DFT results

[DFT-r2SCAN] rock-salt ScP (Fm-3m): bare Drude plasma energy = 2.71 eV, lowest plasmon energy ħω_pl = 0.64 eV, transparency window width above the plasmon energy = 0.26 eV, solar absorptance of an opaque sample = 58 %, visible light transmittance of a 10 nm film = 33 %, average interband contribution to Im(ε) in the 800–2500 nm range = 7.7